{"formula": "rocksalt MgO", "case": "Na–Ti complex (Na(Mg)–Ti(Mg)), charge 0, spin 1/2, about Cs symmetry, nucleus: Na with 6 O at 2.19 to 2.24 Å, part of the defect, 2.97 Å from the atom with the most spin", "xc": "DD-PBE0 on HSE06 geometries", "remark": "the isotropic part lacks core polarization", "²³Na Fermi contact term [MHz]": -0.14, "²³Na axial hyperfine parameter b (with A∥ = a + 2b) [MHz]": 0.81}